When interstitial Y in diamond cubic Si (Fd-3m) (in its lowest form at each charge) is calculated with DFT-HSE06 (remark: the spin is unsure; a charge isn't stable at this strain), the defect level (+1/0) above E_v with +2% biaxial strain in the (001) plane, in the energetically preferred orientation is 0.848 eV.